formula, symmetry, system, method, result
trigonal ordered Cd0.5Hg0.25Zn0.25S, "P3m1, #156", -, DFT (PBE), cell volume per atom 24.8 Å³/atom
rhombohedral ordered Ta0.25Nb0.75C, "R-3m, #166", on the lattice of TaNb3N4, r2SCAN meta-GGA, calculated electronic band gap 0.00 eV
CdSc2O4, Fd-3m, -, PW91, E_f -2.90 eV atom⁻¹
rhombohedral Bi3Se4, "R-3m, #166", -0.8% uniaxial strain along [11-20], PBE+D3(BJ), "near-Fermi-level density of states (DOS, window half-width ≈ 0.2 eV) 0.392 states/eV per atom; E_strain -0.075 meV atom⁻¹; uniaxial stress (+ tensile, − compressive) 0.067 GPa"
rhombohedral MnSbS3, "R-3, #148", "-2.4% biaxial strain in the (0001) plane, other dimensions held", HSE06 hybrid DFT, net magnetic moment μ 0.00 μB/atom
trigonal ordered TaGe0.5Sn0.5, "P3m1, #156", -, rVV10, cell volume per atom 23.5 Å³/atom
Al2PAs, R3m, -, DFT-LDA, total (electronic + ionic) dielectric constant 10.9
orthorhombic In6P5As, "C222, #21", -, PET-MAD-S 1.6 (machine-learned potential), lowest zone-centre optic mode frequency (negative when imaginary) 60.17 cm^-1